Formula & Symmetry & System & Functional & Remark & Result \\
\hline
bare (111)-oriented iridium surface & - & C atom (in C3H9Si; bonded to 3 H and Si; one of 3 alike) of reacted SiMe3Cl (split into C3H9Si (on Ir) and Cl (on Ir)), 0.98 nm⁻² coverage & r2SCAN ΔSCF on r2SCAN+rVV10 geometries & its lab check passed, but had no case like this; other products may be lower & Fermi-referenced C 1s XPS binding energy calibrated to a single measured peak 282.88 eV \\
Cl/Mo(110) adlayer system with atomic Cl & - & supercell area of 1.12 nm² & rev-vdW-DF2 & - & adlayer formation energy per adsorbate at 0.9/nm², with gas-phase Cl2 as the reference state -3.00 eV; adlayer formation energy per adsorbate at 3.6/nm², with gas-phase Cl2 as the reference state -3.05 eV; adlayer formation energy per adsorbate at 5.3/nm², with gas-phase Cl2 as the reference state -3.01 eV; adlayer formation energy per adsorbate at 7.1/nm², with gas-phase Cl2 as the reference state -2.90 eV; adlayer formation energy per adsorbate at 8.0/nm², with gas-phase Cl2 as the reference state -2.82 eV; adlayer formation energy per adsorbate at 8.9/nm², with gas-phase Cl2 as the reference state -2.73 eV \\
interstitial C at the (101)[010] symmetric tilt grain boundary in θ-CuAl2 & - & 4.34 solute atoms per nm² & DFT-r2SCAN & a lower structure of the clean boundary exists & shortest C–Al interatomic distance 1.93 Å; normal expansion relative to the clean grain boundary 0.18 Å \\
InP:Mg (F-43m, [Mg] = 1.2×10²¹ cm⁻³, 6.25% of the In sublattice) & - & neutral dopant repeated periodically, cell clamped at the dopant-free r2SCAN+rVV10 lattice, SO coupling ignored & DFT-r2SCAN & not checked against measurements & hole Fermi energy Ev − EF of the undoped host at equal hole density in the rigid-band approximation 0.273 eV; D(EF) for rigid bands of the pure host at matched hole density 7.1e+21 per eV per cm³ \\
beta-Si3N4 & P6_3/m & S_N defect, charge -2, spin 1/2, on the N site with 3 Si at a mean 1.74 Å, about C1 symmetry, nucleus: Si with 3 N at 1.79 to 1.80 Å and 1 S at 2.21 Å, with the most spin & DFT-HSE06 & this charge is never the stable one; the isotropic part lacks core polarization & eigenvalue of A(²⁹Si) closest to zero -405 MHz; middle principal silicon-29 HFC value by magnitude -415 MHz; ²⁹Si principal hyperfine coupling constant of largest magnitude -511 MHz \\
gas-phase dissociation SiMeCl⁻ → SiCl + CH3⁻ & - & - & ωB97M-V//ωB97X-D3(BJ) & not checked against measurements & dissociation energy (T = 0 K) 3.87 eV \\
the gas-phase dissociative electron attachment e⁻ + GeS → Ge⁻ + S & - & - & ωB97M-V//ωB97X-D3(BJ) & not checked against measurements & thermodynamic threshold (T = 0 K) 4.41 eV \\
LiNbO3 & R3c & LiNbO3-type structure, in tension along [10-10], other stresses relaxed & DFT-r2SCAN & - & smallest Christoffel matrix eigenvalue ρv² over all directions at 8.8% tensile strain 6.7 GPa \\